DFT results

Compound, Case, Theory, Remark, Static permittivity perpendicular to c (at fixed strain), Static permittivity along c (at fixed strain)
"Ca and Hf co-doped wurtzite AlN (16.7% and 16.7% of cation sites, respectively)", "(0001) growth plane, +3% biaxial strain, disorder represented by a single quasi-random Al32Ca8Hf8N48 supercell", r²SCAN, not checked against measurements, 10.33, 13.50
wurtzite GaN containing 8.33 at.% lanthanum relative to total cations, "(0001) growth plane, -2% biaxial strain, disorder represented by a single quasi-random Ga44La4N48 supercell", DFT-LDA, not checked against measurements, 10.98, 12.46
"Zn and Si co-doped wurtzite AlN (16.7% and 16.7% of cation sites, respectively)", "(0001) growth plane, -2% biaxial strain, disorder represented by a single quasi-random Al32Zn8Si8N48 supercell", DFT-LDA, not checked against measurements, 8.50, 9.73
"GaN (wurtzite), O content 12.5% of anion sites, compensating cation vacancies 4.17% of cation sites", Ga46N42O6 cell at its equilibrium lattice parameters, DFT-LDA, not checked against measurements, 9.38, 10.64
wurtzite GaN containing 8.33 at.% boron relative to total cations, "(0001) growth plane, +1% biaxial strain, disorder represented by a single quasi-random Ga44B4N48 supercell", GGA-PBEsol, not checked against measurements, 10.60, 11.53
wurtzite AlN containing 4.17 at.% lanthanum relative to total cations, "no applied stress, one SQS realization with cell contents Al46La2N48", DFT-LDA, -, 8.99, 10.77
wurtzite Al0.83Sc0.17N containing 8.33 at.% indium relative to total cations, "no applied stress, one SQS realization with cell contents Al36Sc8In4N48", r²SCAN, -, 8.96, 11.18
wurtzite Al0.75Sc0.25N with Si on 4.17% of the cation sites and C on 4.17% of the anion sites, "stress-free, one quasi-random Al34Sc12Si2C2N46 cell", GGA-PBEsol, -, 9.82, 13.41
"Zn and Ti co-doped wurtzite AlN (8.33% and 8.33% of cation sites, respectively)", "(0001) growth plane, -3% biaxial strain, disorder represented by a single quasi-random Al40Zn4Ti4N48 supercell", r²SCAN, not checked against measurements, 8.37, 10.46
"Zn and Si co-doped wurtzite AlN (8.33% and 8.33% of cation sites, respectively)", "(0001) growth plane, 0% biaxial strain, disorder represented by a single quasi-random Al40Zn4Si4N48 supercell", GGA-PBEsol, not checked against measurements, 8.66, 10.23
"Ga and Lu co-doped wurtzite AlN (16.7% and 16.7% of cation sites, respectively)", "no applied stress, one SQS realization with cell contents Al32Ga8Lu8N48", r2SCAN+rVV10, -, 8.92, 10.75
"Mg and Ti co-doped wurtzite GaN (8.33% and 8.33% of cation sites, respectively)", "(0001) growth plane, +2% biaxial strain, disorder represented by a single quasi-random Ga40Mg4Ti4N48 supercell", r²SCAN, not checked against measurements, 10.94, 12.45
wurtzite GaN containing 33.3 at.% lutetium relative to total cations, "(0001) growth plane, 0% biaxial strain, disorder represented by a single quasi-random Ga32Lu16N48 supercell", GGA-PBEsol, not checked against measurements, 11.03, 13.62
hafnium-doped wurtzite ZnO (2.08% of the cation sites) with 2.08% compensating cation vacancies, "no applied stress, one SQS realization with cell contents Zn46HfO48", r²SCAN, not checked against measurements, 8.94, 10.44
wurtzite-phase GaN, (0001) thin film under +1% biaxial strain, r²SCAN, not checked against measurements, 9.92, 10.74
"Mg and Ta co-doped wurtzite AlN (25% and 12.5% of cation sites, respectively)", "(0001) growth plane, +2% biaxial strain, disorder represented by a single quasi-random Al30Mg12Ta6N48 supercell", DFT-LDA, not checked against measurements, 9.55, 13.48